| crystal | symmetry | method | remark | cell volume per atom [Å3/atom] |
|---|---|---|---|---|
| monoclinic Ag1 Al4 Cu1 Si2 Sr2 | C2, #5 | DFT (PBEsol) | doubtful: it relaxed to a cell whose proportions differ from the given one's by over 8% | 19.5 |